DFT results

compound & symmetry & case & functional & remark & substitution energy [eV] \\
\hline
LiO8 & P-1 & Ca substituting for Li, 1 in 4 & r²SCAN+D3(BJ) & doubtful: a missing or small moment may come from starting with too little spin, or none & -2.56 \\
Ga5SnTi4 & P4/m, #83 & Hg incorporated on the Ga sublattice (next to 5 Ga, 1 Sn and 6 Ti), 1 out of 15 & SOGGA11 & doubtful: it includes the strain energy of another functional's geometry & 0.54 \\
AsIn4N2Sb & Pmm2, #25 & P incorporated on the As sublattice, 1 out of 4 & GGA-PBEsol & - & -0.21 \\
Ge2O5Sr & C2/c, #15 & Ga incorporated on the Ge sublattice (6-fold site), 1 out of 8 & r²SCAN+D3(BJ) & - & 1.31 \\
C6Si5Sn & C222, #21 & N incorporated on the C sublattice (next to 4 Si), 1 out of 12 & r²SCAN & - & -0.10 \\
KLaO6Ta2 & Fm-3m, #225 & Ca incorporated on the K sublattice, 1 out of 4 & HSE & - & 0.12 \\
Ba2Se3S & P1 & P substituting for Se (site 2 of 3), 1 in 18 & GGA-PBEsol & - & 1.28 \\
Al4Nb2Y & I4/mmm, #139 & Ta incorporated on the Nb sublattice, 1 out of 8 & r²SCAN+SOC & doubtful: it includes the strain energy of another functional's geometry & 0.17 \\
TiSi2 & P3212 & Ge substituting for Ti, 1 in 9 & rMS-RPBEl & doubtful: it includes the strain energy of another functional's geometry & 3.82 \\
orthorhombic Cu2GeSe3 & Imm2 & Pt substituting for Ge, 1 in 5 & GGA-PBEsol & doubtful: it relaxed to a cell whose proportions differ from the given one's by over 8% & 0.76 \\
CuSc4Te & P2_1/m, #11 & I incorporated on the Te sublattice, 1 out of 4 & r²SCAN & - & 1.31 \\
Sr3Ga2Sn3 & P21/m & Ge substituting for Sn (9-fold site), 1 in 12 & HSE & - & 0.19 \\